Simulation summary

Calculations on the rubidium magnesium indium bromide RbMgInBr4 in P21/m, #11 with r2SCAN+rVV10 yield a VBM-referenced center of mass of the occupied Br 4p partial DOS of -2.04 eV.
With r2SCAN+rVV10, we obtain for the lithium thallium iridium chloride LiTl2IrCl6 in P-3m1, #164 a VBM-referenced center of mass of the occupied Cl 3p partial DOS of -3.18 eV.